Simulation summary

single aluminum atom on the (111) face of rhodium by GGA-PBEsol => distance to the nearest Rh atom (at its lowest site) 2.40 Å, height above the clean surface's outermost atom (at its lowest site) 1.80 Å, Bader charge (at its lowest site) 1.24 e, magnitude of its Hirshfeld spin moment (at its lowest site) 0.00 μB, energy in the hcp hollow less that in the fcc hollow -0.090 eV